According to MACE-MPA-0 (machine-learned potential), Sb substituting for Ta in Ta2O5 [Cmmm] (1 in 8) has a substitution energy E$_{sub}$ of 5.6 eV.
At the AM05 level, the Al$_{Sn}$ defect in MgPbSnS$_{3}$ [No. 156] (substitution level 1/4) (remark: doubtful: it includes the strain energy of another functional's geometry) shows a substitution energy E$_{sub}$ of -0.1 eV.
According to DFT (LDA), the Ga$_{Cd}$ defect (site 1 of 2) in ordered Mg$_{0.25}$Cd$_{0.75}$Te [No. 25] (substitution level 1/12) (remark: doubtful: it includes the strain energy of another functional's geometry) has a substitution energy E$_{sub}$ of 0.5 eV.
According to DFT (r2SCAN), the Sc$_{Zr}$ defect (8-fold site) in Zr$_{5}$Pb$_{3}$ [No. 193] (substitution level 1/20) has a substitution energy E$_{sub}$ of -0.2 eV.